Simulation summary

crystal  symmetry  method  band center of the strongest IR absorption [cm^-1]  IIR of the strongest band [km/mol]  infrared intensity sum [km/mol]  max. polar LO freq. [cm^-1]
monoclinic Ba2GeAs2  P21/c  r2SCAN+rVV10 and r2SCAN  272  208  1050  284
orthorhombic BaLaAgSe3  Cmcm  r2SCAN+rVV10 and r2SCAN  124  400  1201  198
tetragonal Mg3MnTe4  P-4m2  r2SCAN+rVV10 and PBEsol+U  241  1020  1847  291
orthorhombic La2ZnO4  Pnma  r²SCAN  251  1092  5185  673
tetragonal SrAg2O4  I41/a  r²SCAN  591  1142  3032  646
tetragonal ErBi2O4Cl  P4/mmm  r²SCAN  277  4020  6679  558
monoclinic manganese(II) hydrogen sulfate  P21/c  r2SCAN+U and HSE06  3262  2906  10564  3334
monoclinic Ge(SeO3)2  P21/c  r²SCAN  685  1544  6058  850
orthorhombic CaSn2Te3  Immm  r2SCAN+rVV10 and r2SCAN  23  1454  3801  189
orthorhombic K2BiMoO4(PO4)  Ibca  r²SCAN  928  1482  9193  1105
BaSrMgAsP  Cmc21  r2SCAN+rVV10 and r2SCAN  204  363  2028  315
orthorhombic dicalcium ruthenate  Pbca  PBEsol+U  516  1801  6658  709
trigonal PdSnF6  P-31c  r2SCAN and HSE06  531  579  1956  626
Ba2SmMoO6  P-1  r2SCAN+U and HSE06  530  2346  13180  740
tetragonal potassium tetrafluorobromate  I4/mcm  r²SCAN  444  653  1585  581
monoclinic YSnF7  P21/c  r²SCAN  567  405  2548  652
monoclinic Nd2MgRuO6  P21/c  r2SCAN and HSE06  579  1043  8970  712
rhombohedral Na3VO3S  R3c  r²SCAN  851  1567  3119  914
hydroxylborite (Mg3(BO3)(OH)3)  -  r²SCAN  1217  1998  7084  3806
Lu6UO12  R-3  r²SCAN  344  4884  15709  667
monoclinic K3Gd(PO4)2  P21/m  r2SCAN and HSE06  1005  1985  8340  1129
orthorhombic dibarium ferrite  Imma  r2SCAN+U and HSE06  216  1655  8290  810
triclinic Mg2ScWO6  P1  r2SCAN+U and HSE06  464  928  10648  830
triclinic tin(II) thiocyanate  P-1  r2SCAN+rVV10 and r2SCAN  2098  2921  5640  2182
monoclinic Ca2CrVO6  P21/c  r2SCAN+U and HSE06  270  3844  18425  794
CaSmCuO3Cl  P4/nmm  r2SCAN and HSE06  315  1282  4230  654
triclinic MgAl2TeSe3  P1  r2SCAN+rVV10 and r2SCAN  303  454  2305  393
monoclinic SrSe2F10  C2/c  r2SCAN+rVV10 and r2SCAN  332  684  4193  670
monoclinic SrAgBiS3  P21/m  r2SCAN+rVV10 and r2SCAN  124  688  3028  274
triclinic Bi4Cu3V2O14  P-1  r2SCAN and HSE06  813  3061  21070  944
monoclinic aluminum telluride  Cc  r2SCAN+rVV10 and r2SCAN  265  310  1513  371
orthorhombic calcium dialuminate  Pmn21  r²SCAN  726  974  7439  979